Computed values

Formula  Space group  System  measured  Functional  Remark  Result
BaSr2CaTe4  P2/m  -  -  r2SCAN+SOC  -  heat of formation -2.0 eV atom⁻¹
BaPtZn2Si  I4mm  -  -  DFT-r2SCAN  -  room-temperature resistivity 25 μΩ cm
SrYAgTe3  Cmcm  -  -  DFT-PBEsol  -  heat of formation -1.2 eV atom⁻¹
Na2InAlSeS3  P1  -  -  DD-PBE0  -  computed energy band gap 4.1 eV
HgSe  Pmmn  -  HgSe (tiemannite, F-43m): density = 8.24 g/cm³ (calculated from X-ray cell)  DFT-PBEsol  -  a-axis length 4.348 Å; cell parameter along the b axis 13.61 Å; c 6.425 Å; calculated density 7.325 g/cc; ⟨d_NN⟩ 2.630 Å
Zn2Cd2SeTe3  C2  at the lattice parameters of Zn2Cd2STe3  -  DFT-PBEsol  without LO-TO splitting  ω_max(Γ) 217 1/cm
Na2TlInBr4  P2/m  -1.5% strain applied along the [100] axis  -  N12  -  elastic strain energy 0.515 meV atom⁻¹; uniaxial stress σ (positive in tension) -0.247 GPa
HfSe2  Pca21  -  -  MACE-MPA-0 (machine-learned potential)  -  frequency of the lowest Γ-point optical mode (negative values denote imaginary frequencies) 43.74 1/cm